Ga-doped cubic ZnS (F-43m) with 3.12% of the Zn sites substituted (8.0×10²⁰ cm⁻³), regularly spaced neutral dopants, constrained to the pristine r2SCAN cell, no SO coupling; LAK on r2SCAN geometries (remark: not checked against measurements; one dopant per cell can't show mixed charge states); number of free carriers per dopant atom in the host bands 0.00
P63mc GaN containing 2.7×10²¹ cm⁻³ of Sc_Ga substitutional defects (6.25% of Ga sites), regularly spaced neutral dopants, constrained to the pristine r2SCAN cell, no SO coupling; r²SCAN (remark: not checked against measurements); number of free carriers per dopant atom in the host bands 0.00
Y-substituted InP (F-43m, 3.12% Y occupancy on the In site, 6.1×10²⁰ cm⁻³), ordered neutral dopants, r2SCAN+rVV10 lattice parameters of the pristine host, spin-orbit coupling neglected; HSE06 on r2SCAN geometries (remark: not checked against measurements); number of free carriers per dopant atom in the host bands 0.00; calculated band gap of the pristine host 1.393 eV; calculated HOMO–LUMO gap of the doped supercell over the sampled k-points 1.510 eV
O-substituted BP (F-43m, 1.56% O occupancy on the P site, 6.7×10²⁰ cm⁻³), periodic dopant array, charge state q = 0, cell fixed to the undoped r2SCAN lattice, local symmetry 3m, no SOC; r²SCAN (remark: not checked against measurements; one dopant per cell can't show mixed charge states); number of free carriers per dopant atom in the host bands 0.00
cerium-doped Zn2SnO4 (P4122) (Ce on 6.25% of Sn sites, 7.7 × 10²⁰ Ce atoms per cm³), regularly spaced neutral dopants, constrained to the pristine r2SCAN cell, no SO coupling; TASK on r2SCAN geometries (remark: not checked against measurements); number of free carriers per dopant atom in the host bands 0.00
InSb (F-43m) with Al on 3.12% of the In sites (4.5×10²⁰ cm⁻³), periodic array of neutral dopants, at the undoped r2SCAN+rVV10 lattice, no spin-orbit coupling; TASK on r2SCAN geometries (remark: not checked against measurements); number of free carriers per dopant atom in the host bands 0.00
4H-SiC (P63mc) with Zn on 2.78% of the C sites (1.3×10²¹ cm⁻³), periodic array of neutral dopants, site beside 4 Si (hexagonal), at the undoped r2SCAN lattice, site symmetry 3m, no spin-orbit coupling; HSE06 on r2SCAN geometries (remark: not checked against measurements; another form is close in energy, and other methods may prefer it; one dopant per cell can't show mixed charge states); number of free carriers per dopant atom in the host bands 0.00
rutile GeO2:Zr (P42/mnm) with Zr_Ge on 4.17% of Ge sites, 1.5×10²¹ cm⁻³, regularly spaced neutral dopants, constrained to the pristine r2SCAN cell, no SO coupling; r²SCAN (remark: not checked against measurements); number of free carriers per dopant atom in the host bands 0.00
Pb-substituted ZnO (P63mc, Zn-site dopant fraction 1.39%, dopant density 5.9×10²⁰ cm⁻³), regularly spaced neutral dopants, constrained to the pristine r2SCAN cell, no SO coupling; LAK on r2SCAN geometries (remark: not checked against measurements; one dopant per cell can't show mixed charge states); number of free carriers per dopant atom in the host bands 0.00
AlSb (F-43m) with O on 3.12% of the Sb sites (5.4×10²⁰ cm⁻³), periodic array of neutral dopants, at the undoped r2SCAN+rVV10 lattice, site symmetry 3m, no spin-orbit coupling; HSE06 on r2SCAN geometries (remark: not checked against measurements; one dopant per cell can't show mixed charge states); number of free carriers per dopant atom in the host bands 0.00
indium-doped cubic ZnS (space group F-43m), 6.25% Zn-site substitution, 1.6×10²¹ cm⁻³, regularly spaced neutral dopants, constrained to the pristine r2SCAN cell, no SO coupling; LAK on r2SCAN geometries (remark: not checked against measurements; one dopant per cell can't show mixed charge states); number of free carriers per dopant atom in the host bands 0.00
P63mc AlN containing 1.3×10²¹ cm⁻³ of Bi_N substitutional defects (2.78% of N sites), regularly spaced neutral dopants, constrained to the pristine r2SCAN cell, no SO coupling; LAK on r2SCAN geometries (remark: not checked against measurements); number of free carriers per dopant atom in the host bands 0.00